Simulation summary

harmonic transition-state theory on optB88-vdW//rev-vdW-DF2 run on reaction HCOOH* → CHOH* + O* on Rh(211) precovered with 1.7 hfac per nm², 1.78 nm² cell, hfac: hexafluoroacetylacetonate (remark: the same calculation in rev-vdW-DF2 missed its lab check on clean surfaces' barriers; the search may have missed a lower arrangement of the layer; any barrier to entering the layer is left out) finished: common logarithm of the reaction probability per surface collision from the gas phase at 300 °C, layer blocking not included = -4.1
detailed balance with unit sticking on rev-vdW-DF2 run on SiH2Cl2–TiSi2(131) adsorption system (Strukturbericht C54 substrate, Si/Ti termination, Miller indices in the a < b < c setting) (remark: this method missed its lab check on binding energies; some starts fell apart, so it may be short-lived) finished: log₁₀ of the desorption rate coefficient in s⁻¹ at 200 °C = -0.8, log₁₀ of the desorption rate coefficient in s⁻¹ at 300 °C = 2.1, log₁₀ of the desorption rate coefficient in s⁻¹ at 400 °C = 4.2
PBE0-D3(BJ)/SMD//B3LYP-D4 with no outer waters run on the aqueous conversion of [Cd(C6H4O2)(H2O)3] (distorted square pyramidal, singlet, ligand bound by 2 phenolic O) to [Cd(C6H5O2)(OH)(H2O)] (seesaw, singlet, ligand bound by 1 phenolic O and 1 phenolic OH, protonated at coordinated phenolic O), balanced by liquid water; ligand, in any protonation state: catecholate (remark: not checked against measurements) finished: change in standard Gibbs free energy at 25 °C = 12.5 kJ/mol
HSE06 hybrid DFT run on silicon dangling bond with three carbon back bonds near the interface between SiO2 and the polar surfaces of 4H-SiC, 0.8 Å into the 4H-SiC from interface 1, the Si face, (0001), of 4H-SiC against SiO2, total charge 0, reaction: Si-H → bare Si + H in a nearby bond (remark: one path at one site in one model; the bonds that change differ from those named; an end point may not be fully relaxed; the reactants have a lower arrangement; a lower spin state wasn't relaxed; this method missed its lab check) finished: Ea (forward) = 4.03 eV